First-principles data

compound & symmetry & case & theory & remark & result \\
\hline
HfZrO$_{4}$ & No. 7 & (W$_{Hf}$ + Mg$_{Hf}$) complex, polar orthorhombic phase, Hf and Zr in alternate (001) planes, charge -2, spin 1, about C1 symmetry, nucleus: Mg with 6 O at 2.07 to 2.30 Å, part of the defect, 3.57 Å from the atom with the most spin & hybrid DFT (HSE06) & the isotropic part lacks core polarization & ²⁵Mg isotropic hyperfine coupling constant -0.81 MHz; ²⁵Mg axial hyperfine parameter b (A∥ = a + 2b) -0.13 MHz \\
clean Ru(0001) surface & - & band of the antisymmetric N-C stretch of CH3 bonded to N (mixed with the rock of CH3 bonded to N; the higher in wavenumber of 2 such; 4 modes per cell) at the reacting site after the step Ta(NMe2)5 → Ta(NMe2)4* + NMe2*, 1.0 nm² cell & r²SCAN+rVV10 & such values missed their lab check in r2SCAN+rVV10; the product may have lower forms & position of the band's lowest-lying mode in the harmonic approximation 1145 cm-1; maximum harmonic wavenumber among the band's modes 1181 cm-1 \\
amorphous HfO2 with 6.7 F per nm² & - & O atom (bonded to H and O, and to Hf of the surface; donating an H bond to F; one of 2 alike) of intact adsorbed H2O2, coverage 0.84 per nm² & r²SCAN+rVV10 & one small patch, and a learned potential made the glass; the surface is metastable, as it has a lower form; a bond of the surface opens & O-H bond distance 1.00 Å; r(O-O) 1.45 Å; r(O_ads–Hf_surf) 2.45 Å; H···F distance of the donated hydrogen bond 1.64 Å; vertical distance above the highest heavy atom of the adsorbate-free surface -1.3 Å \\
the reaction Cu(CH3)* + H* → Cu* + CH4* on Al/Cu-terminated θ-CuAl2(101) & - & - & harmonic transition-state theory on r²SCAN+rVV10//rev-vdW-DF2 & the same calculation in rev-vdW-DF2 missed its lab check on barriers & log₁₀(k$_{1}$/s⁻¹), forward step, per site with θ = 1 for each adsorbed reactant, T = 200 °C -1.0; log₁₀(k$_{1}$/s⁻¹), forward step, per site with θ = 1 for each adsorbed reactant, T = 300 °C 1.6; log₁₀(k$_{1}$/s⁻¹), forward step, per site with θ = 1 for each adsorbed reactant, T = 400 °C 3.4; 300 °C reverse rate constant per site at unit coverages, log10(k/s⁻¹) -1.4 \\
a-In-Ga-O (cation ratio In:Ga = 2:1) & - & random O atom, defect-free & r²SCAN with a full core hole & such values missed their lab check; a learned potential made the glass & center of gravity of the O K-edge absorption from 528 to 548 eV (mean of the 12 sites coordinated to 4 In, 1 eV broadening, energy scale calibrated to the measured ZnO peak) 538.28 eV; centroid of the O K-edge X-ray absorption spectrum from 528 to 548 eV, broadened by 1 eV, aligned to the experimental peak of ZnO and averaged over the 6 O sites coordinated by 1 In and 2 Ga 538.66 eV \\
MoN & Pnma & Sc migration by the vacancy mechanism, on Mo's site, paired with a vacancy of Mo, axes b < c < a & DFT (r2SCAN) & a structure wasn't relaxed in its final electronic state & Q$_{Bader}$(Sc), lowest-energy state 1.81 e; magnetic moment of the scandium atom in the minimum-energy configuration 0 μ_B; defect-induced volume change upon relaxation, lowest-energy state -2.8 Å3; nearest scandium-nitrogen separation in the lowest-energy state 2.16 Å \\
a-Ga-Zn-O (cation ratio Ga:Zn = 1:5) & - & Zn atom (bonded to 5 O; 2.82 Å from the defect) at interstitial H (charge -1; as a hydroxyl; nearest metals Zn at 2.3 Å, Zn at 2.3 Å, Zn at 2.4 Å, Zn at 2.4 Å and Zn at 2.5 Å) & DFT (r2SCAN) & such values missed their lab check; a learned potential made the glass; it may ionize in a larger cell; metals trap two of the electrons, and in HSE06 such forms are almost never as stable as charge +1; includes a lasting rearrangement of the glass & nuclear quadrupole coupling constant C_Q of ⁶⁷Zn -12.7 MHz; asymmetry η$_{Q}$ of the quadrupole coupling tensor 0.70 \\
a-In-Zn-O (cation ratio In:Zn = 1:3) & - & H on metal at interstitial H (charge -1) & LAK on r²SCAN geometries & such values missed their lab check, which had only other elements; a learned potential made the glass; some sites may ionize in a larger cell; some sites aren't minima in HSE06; some sites include a lasting rearrangement of the glass; most sites probably have a lower form & average of abs(C_Q) for hydrogen-2 over the 15 sites where it is bound to 2 Zn 0.056 MHz; average of abs(C_Q) for hydrogen-2 over the 3 sites where it is bound to 3 Zn 0.061 MHz \\
monoclinic Ga$_{2}$O$_{3}$ & - & (Cl$_{O}$ + Be$_{Ga}$) complex, in its lowest form at each charge & hybrid DFT (HSE06) & the spin is unsure; not checked against measurements & min eig(P$_{ij}$), elastic dipole tensor, q = +2, E$_{F}$ − E$_{VBM}$ = 0 (positive for expansion) -5.6 eV; P$_{2}$ (principal elastic dipole components ordered P$_{1}$ ≤ P$_{2}$ ≤ P$_{3}$, positive = expansive), q = +2, E$_{F}$ = E$_{VBM}$ 4.8 eV; largest principal elastic dipole component, q = +2, Fermi level referenced to and set at the VBM (positive sign for lattice dilation) 15.5 eV \\
zinc-blende ZnS & No. 216 & S$_{Zn}$ defect, charge +1, Cs but nearly C2v symmetry, atom: the defect's S, with 2 S as neighbours & DFT (r2SCAN) & - & Einstein wavenumber ν̃_E in the stiffest direction with the remaining atoms held fixed 303 cm-1; second-highest vibrational wavenumber from the single-atom partial Hessian (all other atoms frozen) 271 cm-1; Einstein wavenumber along the softest principal axis (all other atoms fixed) 68 cm-1 \\
alpha-quartz SiO2 & P3221 & Hf on Si's site next to P on Si's site, charge 0, spin 1/2, about C1 symmetry, nucleus: Si with 4 O at 1.61 to 1.62 Å, 3.04 Å from the atom with the most spin & r²SCAN on HSE06 geometries & this charge is never the stable one & atomic spin population (Voronoi partitioning) 0.013 electrons \\
Zr(OH)$_{3}$–OZr(OH)$_{3}$ + H2O (aqueous Zr–O cleavage, ZrO$_{2}$ cluster model) & - & 1 further explicit water, in pure water, hydrolysis & r²SCAN-D4/SMD//B3LYP-D4 & this method missed its lab check; includes the metal's uptake of water; the metal may hold too few waters; forms with a further bridge, which can be much lower, were left out & Gibbs free energy of association of the separated reactants into the reactant complex at 25 °C -33.4 kJ mol⁻¹; ΔG‡ (Zr–O cleavage, 25 °C, vs. separated reactants) 15.8 kJ mol⁻¹; relative Gibbs energy of the post-reaction complex (25 °C, separated reactants as zero) 12.9 kJ mol⁻¹ \\
antipolar orthorhombic (Pbca) ZrO2 with La on 12.5% of the cation sites and compensating vacancies on 3.12% of the O sites & - & clamped to the polar phase's (001) plane at -2% biaxial strain, in its own lowest orientation, one quasi-random Zr28La4O62 cell & DFT (PBEsol) & not checked against measurements & total energy minus that of the monoclinic film -33.5 meV per formula unit \\
bare (110) facet of GaAs & - & band of the rock of CH3 bonded to Si (mixed with the antisymmetric Si-C stretch of CH3 bonded to Si; the 3rd highest in wavenumber of 3 such; 3 modes per cell) at the reacting site after the step SiMe3(NMe2) → SiMe3* + NMe2*, 1.4 nm² cell & r²SCAN+rVV10 & not checked against measurements; the product may have lower forms & absolute IR intensity A per cell (E-field perpendicular to the surface) 0.4 km/mol \\
a-In-Ga-O (cation ratio In:Ga = 1:5) & - & O atom (bonded to 1 In and 2 Ga; 2.77 Å from the defect) at interstitial H (charge +1; as a hydroxyl; nearest metals Ga at 2.5 Å, In at 2.6 Å, Ga at 2.6 Å, Ga at 2.7 Å and In at 2.8 Å) & HSE06 on r²SCAN geometries & such values missed their lab check; a learned potential made the glass & C_Q (e²qQ/h) of ¹⁷O 5.30 MHz \\
clean Mo(110) surface & - & band of the skeletal bend at CH bonded to two C and two Mo (the lower in wavenumber of 2 such; 2 modes per cell) at the reacting site before the step C5H5* + H* → CpH (earlier: CpH dissociates at a bond to H), 1.1 nm² cell & DFT (PBEsol) & not checked against measurements & absolute IR intensity A per cell (E-field perpendicular to the surface) 0.0 km/mol \\
clean W(110) surface & - & O atom (in CO; bonded to C, and to W of the surface; one of 2 alike) of the adsorbed product of the step Co(C5H5)(CO)* → Co(C5H5)* + CO* (earlier: CoCp(CO)2 dissociates at its bond to CO), coverage 0.88 per nm² & PBEsol ΔSCF on r²SCAN+rVV10 geometries & its lab check passed, but had no case like this; the product may have lower forms & O 1s core-level binding energy relative to E$_{F}$ (calibrated against one experimental peak) 531.19 eV \\
transition state of the gas-phase ligand exchange NiH(tmeda)Cl + BH3 → NiH2(tmeda) + BH2Cl & - & singlet path; tmeda: tetramethylethylenediamine & ωB97X-D3(BJ) & - & imaginary frequency magnitude 300 cm-1; length of the additional Ni-B bond between the two reactants 2.00 Å; Mayer bond order of the extra nickel–boron bond connecting the two reactant fragments 0.51; sum of Hirshfeld charges on the atoms of the first reactant -0.03 e \\
β-Si3N4 & P63/m & B on Si's site next to Si on N's site, charge +1, spin 1/2, on the N site with 3 Si at a mean 1.73 Å, about C1 symmetry, nucleus: Si with 3 N at 1.70 to 1.73 Å and 1 Si at 2.21 Å, 2.21 Å from the atom with the most spin & hybrid DFT (HSE06) & the isotropic part lacks core polarization & weakest principal silicon-29 hyperfine coupling -22.6 MHz; middle principal silicon-29 HFC value by magnitude -22.8 MHz; silicon-29 hyperfine interaction along the principal axis of strongest coupling -33.5 MHz \\
ZrB$_{2}$ & No. 191 & Ir solute, rich limits set by the pure elements or spontaneous vacancies, ignoring other compounds & optB86b-vdW on r²SCAN geometries & not checked against measurements; may not be converged with the cell's size; this route is in doubt & equilibrium E$_{a}$ for interstitial diffusion from the ground-state site, Zr-rich 8.35 eV; equilibrium E$_{a}$ for interstitial diffusion from the ground-state site, B-rich 9.08 eV \\
gas-phase protolysis InCp + CH$_{3}$CH$_{2}$OH → In(CH$_{3}$CH$_{2}$O) + CpH & - & - & PBE0-D3(BJ)//ωB97X-D3(BJ) & - & enthalpy of reaction at 298 K 72.8 kJ mol⁻¹ \\
regular Si atom (as a self-trapping site) near the interface of HfO2/nitrided SiO2 on Si(001) & - & 1.1 Å into the amorphous SiO2 from interface 3, the second interface of SiO2 with HfO2, at a site bonded to 2 N + 2 O, Fermi level at the VBM of Si & HISS & one site in one model; not checked against measurements & E$_{f}$(q = 0) relative to the neutral as-built site 0.00 eV \\
amorphous 2:1:2 indium-gallium-zinc oxide & - & O atom (bonded to 2 In and 1 Ga; 3.30 Å from the defect) at an O vacancy with one H 2.3 Å away (charge -1; as H on metal; the missing O was bonded to 2 In and 1 Zn; the metals nearest to the vacant site are In at 1.6 Å, In at 1.8 Å, Zn at 2.3 Å, Zn at 2.8 Å and Zn at 3.3 Å) & DFT (r2SCAN) & such values missed their lab check; a learned potential made the glass; metals trap two of the electrons, and in HSE06 such forms are almost never as stable as charge +1 & C_Q (e²qQ/h) of ¹⁷O 5.46 MHz; asymmetry η$_{Q}$ of the quadrupole coupling tensor 0.46 \\
a-In-Ga-O (cation ratio In:Ga = 3:1) & - & O atom (bonded to 3 In; to 3 In and 1 Ga without the defect; 2.92 Å from the defect) at interstitial H (charge -1; as H on metal; nearest metals In at 1.8 Å, Ga at 2.1 Å, In at 2.7 Å, In at 2.9 Å and In at 3.3 Å) & DFT (r2SCAN) & not checked against measurements; a learned potential made the glass; usually not the lowest form at this charge; without the cell's charged background, about 0.2 eV higher per unit of positive charge; with the core hole its sign may differ & initial-state ΔBE(O 1s) vs. the O mean in the defect-free film -0.75 eV; defect-induced initial-state shift in the O 1s binding energy of the same atom -0.30 eV \\
Si (Fd-3m) with Ti on 1.56% of the Si sites (7.7×10²⁰ cm⁻³) & - & periodic array of neutral dopants, at the undoped r2SCAN lattice, no spin-orbit coupling & TASK on r²SCAN geometries & not checked against measurements & free carriers per dopant in the host bands 0.00 \\
4H-SiC & - & substitutional vanadium impurity at the Si site adjacent to a substitutional Mg impurity at the Si site, 4H polytype, charge 0, Cs symmetry & RPBE at r²SCAN's lattice & - & average Mg–C bond length (4 bonds of the defect Mg, 96-site supercell, single k-point) 2.098 Å \\
transition-state structure for N diffusing into TiSi(210) (Si/Ti termination) & - & axes b < c < a, the most weakly bound atom of an adsorbed layer of 5.1 N atoms/nm² (5 per cell), with the others left on the surface, between its most stable site on the surface and that up to 2.15 Å deep & rev-vdW-DF2 & - & N vib. freq. (fixed host, lower of 2 modes ⊥ to path) 508 cm-1; upper transverse-mode frequency of nitrogen in the rigid-lattice approximation 665 cm-1 \\
Si2N2O & Cmc21 & Sb on Si's site, net spin 1 μB at charge -2 and 0 μB at charge -3, in a metastable form at charge -2 & hybrid DFT (HSE06) & one charge is never the lowest (negative U); the same atoms are lower as another defect; such barriers missed their lab check, and real ones can be far lower & electron capture barrier E$_{b}$ (classical, CCD, initial charge state q = -2) 0.00 eV; Marcus activation energy for electron capture by the defect in charge state -2 0.00 eV \\
gaseous RuH4(O) & - & - & ωB97X-D3(BJ) & - & dipole moment 1.12 D \\
elementary step SiH$_{3}$Cl* → SiH$_{2}$Cl* + H* on the Cl-precovered (6.3 per nm²) Si-terminated PtSi(011) surface, axes b < a < c & - & 1.58 nm² cell & harmonic transition-state theory on rev-vdW-DF2 & this method missed its lab check on clean surfaces' barriers & log10(k$_{1}$/s⁻¹), forward step, T = 200 °C 4.1; log10(k$_{1}$/s⁻¹), forward step, T = 300 °C 5.3; log10(k$_{1}$/s⁻¹), forward step, T = 400 °C 6.2; log10 of the reactive uptake coefficient at 300 °C, excluding site blocking by the layer -8.3 \\
Ga$_{3}$AlP$_{4}$ & No. 215 & Cr$_{Ga}$ defect, an ordered alloy, in the growth that favours it most, with chemical potentials relative to the elements of -1.01 eV for Cr and -0.91 eV for Ga & r²SCAN with HSE06 band edges & not checked against measurements & ΔE$_{f}$(q = +1) with the Fermi energy at the VBM 1.04 eV; ΔE$_{f}$(q = 0) with the Fermi energy at the VBM 1.74 eV; ΔE$_{f}$(q = -1) with the Fermi energy at the VBM 2.95 eV; ΔE$_{f}$(q = -2) with the Fermi energy at the VBM 4.91 eV; defect formation enthalpy with the Fermi energy at midgap 1.74 eV \\
a-Ga-Zn-O (cation ratio Ga:Zn = 1:1) & - & O atom (bonded to 2 Ga and 1 Zn; 2.89 Å from the defect) at an O vacancy (charge 0; the missing O was bonded to 2 Ga and 1 Zn; nearest metals Ga at 1.5 Å, Ga at 1.7 Å, Ga at 3.5 Å, Ga at 3.6 Å and Zn at 3.6 Å) & DFT (r2SCAN) & such values missed their lab check; a learned potential made the glass; includes a lasting rearrangement of the glass & C_Q (e²qQ/h) of ¹⁷O 4.71 MHz; asymmetry η$_{Q}$ of the quadrupole coupling tensor 0.69 \\